[r2SCAN+rVV10] regular Si-Si bond site in the near-interface region of SiO2 on (001)-oriented Si0.75Ge0.25 pseudomorphically strained to Si, 1.6 Å into the Si0.75Ge0.25 from interface 1, total charge 0, reaction: Si-Si + H2S → Si-SH + H-Si (remark: one path at one site in one model; an end point may not be fully relaxed; more than one step, with one saddle converged; the products have a lower arrangement; not checked against measurements): reverse barrier = 0.98 eV
[LAK on r2SCAN geometries] P63mc AlN containing 1.3×10²¹ cm⁻³ of S_N substitutional defects (2.78% of N sites), periodic neutral doping, host r2SCAN lattice, single mirror plane at the site, without spin-orbit coupling (remark: not checked against measurements): shift on doping of the lowest level into which the conduction band edge splits (majority spin) = -1.497 eV, spectral weight of the lowest level into which the conduction band edge splits (majority spin) = 14 %, shift on doping of the second-lowest level into which the conduction band edge splits (majority spin) = 0.087 eV, spectral weight of the second-lowest level into which the conduction band edge splits (majority spin) = 77 %